{"formula": "Y₂Pd₃", "sg": "Cmce, no. 64", "xc": "r2SCAN meta-GGA", "volume-specific absorption cross-section σ_abs/V of a small sphere in H₂O (400–700 nm) [μm²/μm³]": 16, "volume-specific absorption cross-section σ_abs/V of a small sphere in H₂O (700–1350 nm) [μm²/μm³]": 6.9}
{"formula": "La2Pt4Ga5", "sg": "Fmmm", "xc": "r2SCAN meta-GGA", "volume-specific absorption cross-section σ_abs/V of a small sphere in H₂O (400–700 nm) [μm²/μm³]": 17, "volume-specific absorption cross-section σ_abs/V of a small sphere in H₂O (700–1350 nm) [μm²/μm³]": 6.9}
{"formula": "MgAg9Ga2", "sg": "P4/mmm", "xc": "r2SCAN meta-GGA", "volume-specific absorption cross-section σ_abs/V of a small sphere in H₂O (400–700 nm) [μm²/μm³]": 28, "volume-specific absorption cross-section σ_abs/V of a small sphere in H₂O (700–1350 nm) [μm²/μm³]": 1.2}
{"formula": "Mg₃Ag₂Al₇", "sg": "R-3m, no. 166", "xc": "r2SCAN meta-GGA", "volume-specific absorption cross-section σ_abs/V of a small sphere in H₂O (400–700 nm) [μm²/μm³]": 6.6, "volume-specific absorption cross-section σ_abs/V of a small sphere in H₂O (700–1350 nm) [μm²/μm³]": 2.3}
{"formula": "rock salt GeS", "sg": "Fm-3m, no. 225", "xc": "r2SCAN meta-GGA", "volume-specific absorption cross-section σ_abs/V of a small sphere in H₂O (400–700 nm) [μm²/μm³]": 6.1, "volume-specific absorption cross-section σ_abs/V of a small sphere in H₂O (700–1350 nm) [μm²/μm³]": 1.6}
{"formula": "Mg₈In₂Bi", "sg": "C2/m, no. 12", "xc": "r2SCAN meta-GGA", "volume-specific absorption cross-section σ_abs/V of a small sphere in H₂O (400–700 nm) [μm²/μm³]": 7.9, "volume-specific absorption cross-section σ_abs/V of a small sphere in H₂O (700–1350 nm) [μm²/μm³]": 2.1}
{"formula": "CoRhIr", "sg": "Imm2, no. 44", "xc": "r2SCAN meta-GGA", "volume-specific absorption cross-section σ_abs/V of a small sphere in H₂O (400–700 nm) [μm²/μm³]": 7.8, "volume-specific absorption cross-section σ_abs/V of a small sphere in H₂O (700–1350 nm) [μm²/μm³]": 2.4}
{"formula": "MgIn₆Sn₅", "sg": "Cmmm, no. 65", "xc": "r2SCAN meta-GGA", "volume-specific absorption cross-section σ_abs/V of a small sphere in H₂O (400–700 nm) [μm²/μm³]": 4.1, "volume-specific absorption cross-section σ_abs/V of a small sphere in H₂O (700–1350 nm) [μm²/μm³]": 1.1}
{"formula": "CoIrSi", "sg": "P4/nmm, no. 129", "xc": "r2SCAN meta-GGA", "volume-specific absorption cross-section σ_abs/V of a small sphere in H₂O (400–700 nm) [μm²/μm³]": 11, "volume-specific absorption cross-section σ_abs/V of a small sphere in H₂O (700–1350 nm) [μm²/μm³]": 3.7}
{"formula": "ScRe2O6", "sg": "P21/c", "xc": "r2SCAN meta-GGA", "volume-specific absorption cross-section σ_abs/V of a small sphere in H₂O (400–700 nm) [μm²/μm³]": 18, "volume-specific absorption cross-section σ_abs/V of a small sphere in H₂O (700–1350 nm) [μm²/μm³]": 11}
{"formula": "Hf₂Zr₃Rh₃", "sg": "Immm, no. 71", "xc": "r2SCAN meta-GGA", "volume-specific absorption cross-section σ_abs/V of a small sphere in H₂O (400–700 nm) [μm²/μm³]": 17, "volume-specific absorption cross-section σ_abs/V of a small sphere in H₂O (700–1350 nm) [μm²/μm³]": 4.2}
{"formula": "Sc4Pd2AuIn", "sg": "R-3m", "xc": "r2SCAN meta-GGA", "volume-specific absorption cross-section σ_abs/V of a small sphere in H₂O (400–700 nm) [μm²/μm³]": 23, "volume-specific absorption cross-section σ_abs/V of a small sphere in H₂O (700–1350 nm) [μm²/μm³]": 10}